Computed values

intermediate minimum on the potential energy surface for the gas-phase ligand exchange TiBr4 + AlH3 → TiHBr3 + AlH2Br, singlet, with both the reactant and the product bonds by ωB97X-D3(BJ) => Al–Br separation for the bond created by the reaction 2.42 Å, Mayer bond order of the Al–Br bond formed in the reaction 0.61
the Σ59 (7-13)[11-2] symmetric tilt grain boundary in CsCl-type NiAl by r2SCAN => shortest aluminum-aluminum distance 2.67 Å, d_min(Al-Ni) 2.26 Å, shortest nickel-nickel distance 2.34 Å
amorphous SiO2 with 4.1 OH per nm², reaction O-H* + RuO4 → O-RuO3(OH)* at a full inhibitor layer of 1,2,4-triazole (bound by triazole + OH* → C2H2N3* + H2O; 3.4 per nm²), 1.45 nm² cell by r2SCAN+rVV10 (remark: not checked against measurements; one patch of a glass that a learned potential made; the slab has a lower form) => E(adsorbed products) − E(separated reactants) 1.22 eV
a-In-Ga-O (cation ratio In:Ga = 1:1), Ga atom (neighbours O at 1.83, 1.84 and 1.89 Å; nearest metal Ga at 3.02 Å; 1.77 Å from the defect) with the most spin in its sphere at an O vacancy (charge +1; the missing O was bonded to 3 Ga; nearest metals Ga at 1.8 Å, Ga at 2.5 Å, Ga at 2.7 Å, In at 3.0 Å and Ga at 3.3 Å) by LAK on r2SCAN geometries (remark: a learned potential made the glass; it may ionize in a larger cell; this form is never the stable one in HSE06) => integrated s spin density within the atom's PAW sphere 0.119 electrons, p component of the local spin magnetization in the PAW sphere 0.100 electrons, d-projected spin population within the atomic PAW sphere 0.004 electrons
wurtzite-structure AlN with 41.7% of its cation sites occupied by Sc, biaxially strained (-2%) (0001) film, single Al28Sc20N48 SQS, coherent polarization reversal through the layered hexagonal phase by r2SCAN => ferroelectric polarization P_s along c, half of the total reversal 2P_s 118.2 μC/cm²
isolated system of one neutral ruthenium atom and one neutral lead atom, pair potential normalized to the Coulomb repulsion of the bare nuclei, lowest electronic state obtained by scalar-relativistic r2SCAN (remark: not checked against measurements; lacks spin-orbit coupling, which matters here) => interatomic screening function at 1.8 Å separation 0.000267, interatomic screening function at 2 Å separation 4.08e-05, interatomic screening function at 2.2 Å separation -6.84e-05, interatomic screening function at 2.4 Å separation -0.000114
CCHCHC adsorbed on the Rh(111) surface precovered with 6.0 × 10^14 O atoms/cm², lateral cell area: 1.01 nm² by rev-vdW-DF2 => closest C(ads)–Rh(surf) contact 1.95 Å, longest intra-adsorbate C-C bond length 1.46 Å, C–H bond length in the adsorbate 1.09 Å
electron-induced cleavage of a free RhH(PF3)3 molecule into neutral RhH(PF3)2, the PF3⁺ fragment ion and 2 outgoing electrons by r2SCAN-D4//ωB97X-D3(BJ) (remark: not checked against measurements) => thermodynamic threshold energy at 0 K 12.88 eV
orthorhombic scandium monosilicide (Cmcm, orthorhombic), Sc–vacancy pair on the Si sublattice by PBEsol + transition-state theory with r2SCAN vibrations (remark: the same calculation in r2SCAN missed its lab check on diffusion in compounds) => base-10 logarithm of the c-axis defect diffusivity in cm²/s at 300 °C -17.6
gas-phase dissociative ionization e⁻ + CaMe2 → CaMe + CH3⁺ + 2 e⁻ by ωB97M-V//ωB97X-D3(BJ) (remark: not checked against measurements) => thermodynamic threshold energy at 0 K 11.99 eV
gas-phase reaction Ir(MeCp)(cod) → Ir(MeCp) + cod, cod: 1,5-cyclooctadiene by a collision-limit estimate on ωB97M(2)//PBE0-D3(BJ) (remark: not checked against measurements) => upper-bound log10 k(p→∞) at 200 °C, with k in s⁻¹ -37.5, upper-bound log10 k(p→∞) at 300 °C, with k in s⁻¹ -27.2, upper-bound log10 k(p→∞) at 400 °C, with k in s⁻¹ -20.0
polar orthorhombic (Pca21) ZrO2 with Y on 3.12% of the cation sites, Ga on 3.12% of the cation sites and compensating vacancies on 1.56% of the O sites, stress-free, one quasi-random Zr30YGaO63 cell, single domain, axis 1 the long one and 3 along the polarization as counted from fluorite by HSE06 (remark: not checked against measurements) => C44 78 GPa, C55 67 GPa, C66 106 GPa
amorphous indium gallium zinc oxide with an atomic ratio of In:Ga:Zn = 1:3:6, O atom (neighbours Ga at 1.87 Å (which has 4 O), Zn at 1.92 Å (3 O), Zn at 1.95 Å (4 O), Zn at 2.14 Å (4 O)), defect-free, melt-quenched sample 2, broadened by 1 eV, energy scale aligned to the experimental peak of ZnO by LAK with a full core hole on r2SCAN geometries (remark: such values missed their lab check; a learned potential made the glass) => O K-edge XANES onset energy at σ = 0.25 Mb 532.62 eV, center of gravity of the O K-edge absorption from 528 to 548 eV 538.99 eV, 1st peak energy in O K-XANES (of 2 peaks) 534.7 eV, photon energy of O K-edge absorption peak 2 of 2 546.2 eV
tetragonal titanium trialuminide (I4/mmm, tetragonal), vacancy-mediated migration of gallium, on the Al sublattice, in a pair with one Al vacancy by r2SCAN => Q_Bader(Ga), lowest-energy state -1.26 e, μ(Ga) in the lowest-energy state 0.0 μ_B, relaxation volume in the lowest-energy state -2.9 Å3, shortest Ga-Al distance in the lowest-energy state 2.68 Å, shortest Ga-Ti distance in the lowest-energy state 2.84 Å
the gas-phase reaction MoCl(NH2)4 → MoCl(NH2)3 + NH2 by r2SCAN-D4//PBE0-D3(BJ) (remark: not checked against measurements; a ground state's spin is unsure) => bond strength as the dissociation enthalpy at T = 298 K 268.4 kJ mol⁻¹
gaseous WMeCl5 by PBE0-D3(BJ) => coordination bond length W-C, central atom to ligand 2.144 Å, shortest W-Cl distance, centre to ligand 2.264 Å, maximum W-Cl distance between the central atom and its ligands 2.345 Å, q_IAO of the central W 1.39 e, QTAIM atomic charge q(W) at the central atom 2.49 e
gas-phase transition state leading from CH3CH2OH + Si(NH2)4 to NH3 + Si(NH2)3(OCH2CH3), singlet path; second reactant: a molecular model of an amino group; surface modeled: silicon nitride by ωB97X-D3(BJ) => modulus of the imaginary frequency ω‡ 960 cm^-1, Hirshfeld partial charge summed over the first reactant's atoms -0.09 e
CH2C(C)CH2(ads) → CH2C(C)CH(ads) + H(ads) on Si-terminated tetragonal MoSi2(112) by r2SCAN+rVV10//rev-vdW-DF2 (remark: not checked against measurements; the surface itself rearranges) => energy change of the surface reaction, each species adsorbed on its own -0.31 eV
cubic platinum dialuminide (Fm-3m, cubic), V_Al–O complex, O coordinated by 3 Al, one Pt displaced from its lattice site onto the Al sublattice by RPBE on rescaled r2SCAN geometries (remark: not checked against measurements; a lower, broken-up form of the interstitial isn't counted) => ZPE-uncorrected E_bind(O_i–vacancy) with attraction taken as positive 0.79 eV, E_b(O–vacancy) for interstitial O (positive = bound, incl. r²SCAN ZPE) 0.79 eV
c-elemental silicon, fluorine-fluorine pair (F_i–F_i), charge 0, C2h symmetry, local vibrational mode: the highest of 2 found about its light atoms by HSE06 at r2SCAN's lattice (remark: further local modes may be missing) => harmonic frequency calculated in the 64-atom host supercell with one k-point 583 cm^-1
amorphous indium gallium zinc oxide with an atomic ratio of In:Ga:Zn = 3:2:1, In atom (bonded to 5 O; to 6 O without the defect; 2.38 Å from the defect) at an O vacancy (charge +2; the missing O was bonded to 3 In and 1 Ga; nearest metals Ga at 2.1 Å, In at 2.3 Å, In at 2.4 Å, In at 2.8 Å and Zn at 2.9 Å) by r2SCAN (remark: not checked against measurements; a learned potential made the glass; includes a lasting rearrangement of the glass; without the cell's charged background, about 0.2 eV higher per unit of positive charge; with the core hole its sign may differ) => initial-state In 1s core-level binding energy shift relative to the In average in the defect-free film -0.32 eV, In 1s binding energy shift in the initial-state approximation, relative to the same atom without the defect -0.23 eV
cubic Os-Al compound OsAl (Pm-3m, cubic), aluminum vacancy (V_Al) by r2SCAN (remark: not checked against measurements; its lowest form is Os vacancy plus Os on Al's site; uses lower magnetic states in which it wasn't relaxed) => E_b for Os vacancy and Os on Al's site (positive if bound) 0.33 eV
Al0.75Sc0.25N in the flat-layer P6_3/mmc-type hexagonal structure (planarity imposed), 16.7% of cation sites occupied by La, wz (0001) in-plane lattice, ε_∥ = +3%, 1 SQS, Al28Sc12La8N48 by r2SCAN+rVV10 (remark: the same calculation in HSE06 missed its lab check) => computed band gap (counting any defect levels) 1.6 eV
the aqueous cleavage of the Si-H bond of SiH2(SiH3)-H (a cluster model of silicon) by water, 3 further explicit waters, in pure water, direct path with no adduct by LC-ωPBE-D3(BJ)/SMD//B3LYP-D4 (remark: this method missed its lab check) => ΔG‡ at 25 °C (maximum rise in G from the reactants or any prior minimum) 127.1 kJ mol⁻¹, log10 of the per-bond transition state theory rate in s⁻¹ at 25 °C in pure H2O -9.5
4H-carborundum, niobium-for-carbon substitution (Nb_C), 4H structure, niobium off-center at the quasicubic carbon site, in the +1 charge state by HSE06 (remark: from a small supercell, whose images affect the defect strongly) => shortest Nb–C distance among the neighbors of Nb and of its initial site 2.28 Å, Nb–C bond-stretching force constant (closest C atom among the neighbours of Nb and of its original site) 9.2 eV/Å², Nb–Si distance for the 2 nearest Si atoms among the neighbors of Nb and of its initial site 2.29 Å, k_stretch(Nb–Si) for the 2 nearest Si neighbouring Nb or its starting site 16.3 eV/Å², 3rd shortest Nb–Si distance, counting neighbors of Nb and of its unrelaxed position 2.29 Å, Nb–Si stretching force constant for the 3rd nearest Si among the neighbors of Nb and of its initial site 15.1 eV/Å²
clean (110) facet of Mo, reaction Mo(PhEt)2 → C16H19Mo* + H* (by C-H scission; Mo(PhEt)2 = bis(ethylbenzene)molybdenum) at a full inhibitor layer of 3-hexyne (bound by hexyne → C6H9* + ½ H2; 3.3 per nm²), slab cell with a surface area of 1.54 nm² by r2SCAN+rVV10 (remark: not checked against measurements) => barrier height measured from the adsorbed state 2.17 eV
H2 adsorbate on Ir(111) with an existing adlayer of 2.5 C5H4Me per nm², lateral cell area: 1.61 nm² by rev-vdW-DF2 => net adsorbate charge (Bader partitioning of the electron density) 0.00 e, work function change upon adsorption, ΔΦ -0.01 eV, highest-frequency harmonic mode of the adsorbate 4278 cm^-1
Mo_Ru in a-Ru80P20, average over sites by r2SCAN (remark: a learned potential made the glass) => net Bader charge of Mo 0.89 e, atoms-in-molecules (AIM) volume of Mo 12.9 Å3, Mo magnetic moment 0.0 μ_B, shortest interatomic distance from Mo 2.50 Å
clean (110) facet of W, reaction HfCp(NMe2)3 → C11H22HfN3* + H* (by C-H scission; HfCp(NMe2)3 = (cyclopentadienyl)tris(dimethylamido)hafnium) at a full inhibitor layer of methanesulfonic acid (bound by MeSO3H → CH3SO3* + ½ H2; 6.1 per nm²), less one molecule per cell,, slab cell with a surface area of 1.48 nm² by r2SCAN+rVV10 (remark: the inhibitors move aside, over an unknown barrier) => Bader partial charge on the reacting C atom in the transition-state structure -0.34 e, Bader partial charge on the reacting H atom in the transition-state structure -0.14 e
amorphous indium gallium zinc oxide with an atomic ratio of In:Ga:Zn = 3:1:2, In atom (bonded to 6 O at 2.10 to 2.39 Å), sample 6, generated by quenching, no defect introduced by r2SCAN (remark: such values missed their lab check, which had only other elements; a learned potential made the glass) => ¹¹⁵In quadrupolar coupling constant C_Q 207 MHz, asymmetry η_Q of the quadrupole coupling tensor 0.23
TiN(111) capped by 1 ML O in the next-layer N positions, with one in three O bearing H, reaction O-H* + MoCp2H2 → O-MoH2(C5H5)* + CpH (MoCp2H2 = bis(cyclopentadienyl)dihydridomolybdenum), in-plane cell area 0.93 nm², pressure of the gas 10 Pa by transition-state theory on rev-vdW-DF2//r2SCAN+rVV10 (remark: this method missed its lab check on sticking probabilities; a higher saddle may lie on the way; a lower path may exist; with estimated vibrations) => lg(k/s⁻¹) for the reaction starting from the adsorbed state, 250 °C -10.3
cubic cobalt disilicide (Fm-3m, cubic), Cu solute, rich conditions defined by equilibrium with the elemental solids or by vacancy formation energies falling to zero, other intermetallic or compound phases disregarded by optB86b-vdW on r2SCAN geometries (remark: the same calculation in r2SCAN missed its lab check; this route is in doubt) => Co-rich equilibrium activation enthalpy of diffusion via V_Co, with its most stable site as the zero of energy 5.23 eV, Co-rich equilibrium activation enthalpy of diffusion via V_Si, with its most stable site as the zero of energy 2.85 eV, Si-rich equilibrium activation enthalpy of diffusion via V_Co, with its most stable site as the zero of energy 3.31 eV, Si-rich equilibrium activation enthalpy of diffusion via V_Si, with its most stable site as the zero of energy 4.96 eV